## Rb2NaAgTiSe4 (C222), at 4 GPa
LDA results
calculated smallest valence-to-conduction band gap at the same k-point: 1.028 eV